First-principles data

| Crystal | Space group | Case | Functional | Remark | Result |
|---|---|---|---|---|---|
| Ag at the Σ17 (410)[001] symmetric tilt grain boundary in fcc Cu | - | Cu-site substitution, solute areal density 1.26 nm⁻² | r2SCAN + Landauer transport | this method missed its lab check on pure metals' clean boundaries; may not be converged | additional specific resistance due to the solute 0.009 fΩ m²; ASR (area-specific resistance) 0.138 fΩ m²; average probability of electron reflection 13.6 %; G/A (Landauer) 0.9813 ×10¹⁵ S/m² |
| Sn + Pb system (two neutral atoms in free space) | - | lowest of the calculated electronic states | scalar-relativistic r2SCAN | - | HOMO energy at 0.9 Å -1.74 eV; HOMO energy at 1 Å -3.21 eV; HOMO energy at 1.1 Å -5.90 eV; HOMO energy at 1.2 Å -7.03 eV; HOMO energy at 1.3 Å -6.57 eV; HOMO energy at 1.4 Å -6.26 eV |
| gaseous InBr2 | - | name: indium dibromide | PBE0-D3(BJ)//ωB97X-D3(BJ) | not checked against measurements | vertical ionization energy 8.70 eV; adiabatic ionization potential 7.84 eV; vertical EA 2.62 eV; AEA 3.21 eV; E(neutral) − E(anion) at the anion's equilibrium geometry 3.54 eV |
| B3 AlSb | - | point defect N$_{Sb}$ | hybrid DFT (HSE06) | a charge may not be stable | lowest stable charge state -2 e |
| Y,Ti-codoped polar orthorhombic (Pca2_1) ZrO$_{2}$ with Y on 6.25% and Ti on 3.12% of the cation sites and compensating vacancies on 1.56% of the O sites | - | unstressed, disorder represented by a single Zr$_{29}$Y$_{2}$TiO$_{63}$ quasirandom cell | r2SCAN+rVV10 | not checked against measurements; uncertain, as one strain is very soft | bulk modulus (Voigt–Reuss–Hill average) 206 GPa; polycrystalline shear modulus in the Hill approximation 99 GPa |
| cyclo[CH2CH2CH2CHCH] adsorbed on Si/Ti-terminated C54-TiSi2(131) (axes a < b < c) | - | - | optB88-vdW//rev-vdW-DF2 | the same calculation in rev-vdW-DF2 missed its lab check on binding energies | ΔG$_{ads}$ (harmonic approximation, 200 °C, 10 Pa) 0.12 eV; ΔG$_{ads}$ (harmonic approximation, 300 °C, 10 Pa) 0.41 eV; ΔG$_{ads}$ (harmonic approximation, 400 °C, 10 Pa) 0.69 eV |
| C36 NbZn2 | P63/mmc | - | RPBE//rev-vdW-DF2 | not checked against measurements | harmonic ΔG of formation at 200 °C -0.092 eV atom⁻¹; harmonic ΔG of formation at 300 °C -0.083 eV atom⁻¹; harmonic ΔG of formation at 400 °C -0.074 eV atom⁻¹ |
| gaseous SiMe2Et⁺ | - | singlet, cation of: ethyldimethylsilicon | ωB97X-D3(BJ) | - | Hirshfeld partial charge on silicon 0.70 e; sum of Hirshfeld atomic charges within each CH3 ligand 0.09 e; Hirshfeld partial charge on the ethyl (Et) ligand 0.12 e |
| beta-Ga$_{2}$O$_{3}$ | C2/m | point defect P$_{Ga}$, Ga site (4 × O, 1.84–1.87 Å), q = +2 | DFT (r2SCAN) | such values missed their lab check | initial-state chemical shift of the oxygen 1s binding energy for one atom 1.5 Å from the centre of the defect, referenced to the perfect lattice 1.71 eV; O 1s binding energy shift from the defect-free crystal in the initial-state approximation, for one atom 1.6 Å from the defect centre (lower value of 2 site types at this distance) 1.24 eV; O 1s BE(defective) − BE(pristine), initial state only, 2-atom mean for the higher-valued of 2 kinds of site at 1.6 Å from the defect centre 1.90 eV; initial-state ΔE$_{B}$(O 1s) w.r.t. perfect crystal (avg. of 2 atoms at r = 3.3 Å from defect center, lower-valued of 2 site types at this r) 0.52 eV; O 1s BE(defective) − BE(pristine), initial state only, single atom, higher-valued of 2 kinds of site at 3.3 Å from the defect centre 0.71 eV; initial-state O 1s core-level binding-energy shift relative to the perfect crystal, averaged over 2 atoms 3.4 Å from the defect center 0.67 eV |
| the gas-phase dissociation GaMe2Cl⁻ → GaMeCl⁻ + CH3 | - | - | ωB97M-V//ωB97X-D3(BJ) | not checked against measurements | dissociation energy D_0 1.69 eV |
| hydrogen interstitial (H_i) in amorphous Ga-Zn oxide with Ga:Zn = 1:1 | - | N = 162 atoms, sample 6 | DD-PBE0 + transition-state theory with r2SCAN prefactors | a learned potential made the glass; the activation energy is too high, to judge by measurements | log10(D [cm²/s]) (q = +1, T = 100 °C) -18.4; log10(D [cm²/s]) (q = +1, T = 200 °C) -14.9; log10(D [cm²/s]) (q = +1, T = 300 °C) -12.7; log10(D [cm²/s]) (q = +1, T = 400 °C) -11.1 |
| bare Si(100), with buckled dimers (p(2×2)) | - | band of the rock of CH3 bonded to N (mixed with the antisymmetric deformation of CH3 bonded to N; the highest in wavenumber of 3 such; one mode per cell) at the reacting site after the step SiMe3(NMe2) → SiMe3* + NMe2*, 1.2 nm² cell | r2SCAN+rVV10 | not checked against measurements; this method's intensities are noisy on Si and Ge, and weak ones by twofold or more; the product may have lower forms | IR intensity per cell with the field normal to the surface 9.2 km/mol |
| wurtzite GaN | P6$_{3}$mc | point defect Co$_{i}$, most favourable atomic arrangement for each defect charge | DFT (r2SCAN) | not checked against measurements | (2+/+) defect level above the top of the valence band 0.47 eV; pressure coefficient of the (+2/+1) charge transition level with respect to the valence band edge -12 meV/GPa; rate of change with pressure of E$_{C}$ − E$_{T}$ for the (+2/+1) level 47 meV/GPa |
| I⁻ production by DEA to gas-phase PtI$_{2}$ with PtI as the neutral fragment | - | - | ωB97M-V//ωB97X-D3(BJ) | not checked against measurements; unsure, as CCSD(T) disagrees | thermodynamic threshold (T = 0 K) -0.77 eV |
| H⁻ formation from gaseous SnH$_{2}$ by electron-induced ion-pair dissociation, leaving SnH⁺ | - | - | CCSD(T)//ωB97X-D3(BJ) | not checked against measurements | thermodynamic threshold (T = 0 K) 9.17 eV |
| the reaction CpH* → (Cp)* + H* on Si-terminated TiSi(210) (axes b < c < a) | - | - | optB88-vdW//rev-vdW-DF2 | the same calculation in rev-vdW-DF2 missed its lab check; the saddle is mainly another motion than the bond's breaking | barrier height from the adsorbed reactant to the transition state 0.29 eV; apparent activation barrier, referenced to the gas-phase reactant -0.64 eV |
| orthorhombic LuSi | Cmcm | point defect Lu$_{i}$ | r2SCAN + transition-state theory with r2SCAN vibrations | this method missed its lab check on diffusion in compounds; its lowest form is Lu on Si's site plus Si interstitial | log10(D$_{defect}$,c / cm² s⁻¹) at 300 °C -13.7 |
| [MoO(O$_{2}$)$_{2}$(OH)]⁻ = [MoO$_{2}$(O$_{2}$)$_{2}$]²⁻ + H⁺ (aqueous) | - | ligand, in any protonation state: peroxide | ωB97M-V/C-PCM//B3LYP-D4 with no outer waters and a literature proton hydration energy | the same calculation in ωB97M-V/SMD missed its lab check | −log K$_{a}$ at 25 °C 14.7 |
| amorphous phosphosilicate with a 1:8 phosphorus-to-silicon atom ratio (represented by Si$_{32}$P$_{4}$O$_{74}$) | - | reaction P-O + NH3 → P-NH2 + H-O of one molecule with one P-O bond, product state for one 1.59 Å P–O bond chosen for a low-energy transition state, attacked P bonded to 4 O, leaving O bonded to 2 P with a bond angle of 132° | r2SCAN+rVV10 | the glass is a bond-switching model | net Bader charge of the phosphorus atom under attack 3.71 e; Bader effective charge of the departing O atom -1.45 e; Bader charge of the molecule-derived N -1.59 e; QTAIM charge of the transferred H atom 0.67 e |
| vacuum-separated Hf$_{0.5}$Zr$_{0.5}$O$_{2}$ (011) slab containing 8 cation layers and constructed from the monoclinic structure (space group P21/c) | - | hafnium and zirconium occupying alternate planes, 2 H$_{2}$O added to each face of the 38 Å² cell | one-shot HSE06 on r2SCAN+rVV10 orbitals and geometries | not checked against measurements; sensitive to the arrangement of H; the k-mesh can miss a band edge | bulk-based electron affinity of the surface with the higher vacuum level 2.12 eV; E$_{vac}$ − E$_{CBM}$(bulk) at the face with the lower vacuum level 1.99 eV |
| the CsCl-type RhAl(110) / one sheet of graphene / CsCl-type RhAl(110) junction | - | listed from the bottom up, matched at 5:12:5 surface cells, strained by up to 0.6%, each crystal's close-packed rows turned from the last one's by 5° then 5°, taking the sheet's zigzag rows | LAK + Landauer transport | the same calculation in r2SCAN missed its lab check on sharp joins of pure metals; an idealized interface | ASR (area-specific resistance) 125 fΩ m²; average probability of electron reflection 98.1 %; G/A (Landauer) 0.007820 ×10¹⁵ S/m² |
| AlN, layered hexagonal structure, planar layers (constrained) | - | wz (0001) in-plane lattice, ε$_{∥}$ = -3% | r2SCAN+rVV10 | - | mean Bader charge on Al atoms 2.53 e; mean Bader charge on N atoms -2.53 e |
| hexagonal Si$_{3}$N$_{4}$ | P6$_{3}$/m | beta-Si$_{3}$N$_{4}$ lattice, stretched by the same strain along two orthogonal axes in (11-20), thickness free to change | DFT (r2SCAN) | not checked against measurements; in r2SCAN an instability sets in before the peak; the crystal gives way abruptly | first-peak true stress of the perfect crystal in biaxial tension 53.4 GPa; biaxial engineering strain at peak stress 20.5 % |
| gas-phase EI fragmentation pathway Co(C$_{2}$H$_{4}$)$_{2}$ + e⁻ → [Co(C$_{2}$H$_{4}$)]⁺ + C$_{2}$H$_{4}$ + 2e⁻ | - | - | B2GP-PLYP-D3(BJ)//ωB97X-D3(BJ) | not checked against measurements; the double hybrid and the other functionals disagree | thermodynamic threshold (T = 0 K) 6.95 eV |
| a-SiO$_{2}$ functionalized with OH at 4.1 groups/nm² | - | Cl atom (in a molecule with no bond to the surface; bonded to Si; accepting 2 H bonds from O) of intact adsorbed SiMe3Cl, at a coverage of 0.69/nm² | HSE06 ΔSCF on r2SCAN+rVV10 geometries | its lab check passed, but had no case like this; one small patch, and a learned potential made the glass; the surface is metastable, as it has a lower form | Cl 2p3/2 core ionization energy (relative to the vacuum level of the surface with no adsorbate, calibrated using one experimental peak) 205.40 eV |
| surface-bound SiH$_{2}$I on PtSi (011) in the b < a < c axis setting, Si-terminated | - | - | rev-vdW-DF2 | this method missed its lab check | formation energy E$_{f}$ with respect to gaseous SiH$_{4}$, HI and H$_{2}$ -1.79 eV |
| wurtzite AlN alloyed with Ca and Zr at 16.7% and 16.7% of the cation sites, respectively | - | unstressed, disorder represented by a single Al$_{32}$Ca$_{8}$Zr$_{8}$N$_{48}$ quasirandom cell | r2SCAN+rVV10 | - | longitudinal sound velocity v$_{33}$^D 8.20 km/s |
| amorphous 10:1:1 indium-gallium-zinc oxide | - | O atom (bonded to 3 In and 1 Zn; 3.37 Å from the defect) at interstitial H (charge -1; as a hydroxyl; nearest metals In at 2.4 Å, In at 2.5 Å, In at 2.6 Å, In at 2.7 Å and In at 2.9 Å) | LAK on r2SCAN geometries | such values missed their lab check; a learned potential made the glass; the structure isn't a minimum in HSE06; it may ionize in a larger cell; metals trap two of the electrons, and in HSE06 such forms are almost never as stable as charge +1; includes a lasting rearrangement of the glass | NQCC C_Q for ¹⁷O -1.57 MHz |
| CO adsorbed on Si-terminated CoSi2(111) precovered with 3.6 CO per nm² | - | simulation cell of 1.12 nm² in the surface plane | rev-vdW-DF2 | this method missed its lab check on clean surfaces | adsorption energy (negative values indicate binding) -0.91 eV; adsorption energy difference from the bare surface (positive if weaker) 0.62 eV |
| amorphous Al2O3 with 7.2 F per nm² | - | C atom (bonded to 3 H and C) of intact adsorbed EtOH, coverage 0.90 per nm² | PBEsol ΔSCF on r2SCAN+rVV10 geometries | not checked against measurements; one small patch, and a learned potential made the glass; the surface is metastable, as it has a lower form | core-level C 1s binding-energy shift (relative to C bonded to 3 H and C in gaseous EtOH) 0.77 eV |
| single carbon atom per cell adsorbed on the (110) face of fluorite-phase AuAl$_{2}$ | - | lateral cell area of 153 Å² | PBEsol + spin-orbit coupling + Boltzmann transport | the same calculation in r2SCAN missed its lab check on pure metals; the bare face reconstructs in this cell | diffusivity of surface scattering, 1 - p (0 if perfectly specular) 0.737; current-direction-averaged slope of film resistivity versus inverse thickness per surface, thick-film limit 14.69 μΩ cm nm; dρ/d(1/t) per surface in the thick-film limit, J ∥ [1-10] 16.57 μΩ cm nm; dρ/d(1/t) per surface in the thick-film limit, J ∥ [001] 12.81 μΩ cm nm; defect cross-section for diffuse scattering 71.4 Å²; rise in ρd above the clean-surface value, normalised to one defect per nm² 14.23 μΩ cm nm |
| [HfF$_{5}$(OH)]²⁻ + HF ⇌ [HfF$_{6}$]²⁻ + H$_{2}$O in water | - | - | r2SCAN-D4/SMD//B3LYP-D4 with 12 explicit outer waters | not checked against measurements, and ωB97M-V/SMD's mean absolute error on binding constants is 1.8 log units | base-10 logarithm of the equilibrium constant at 25 °C 5.5 |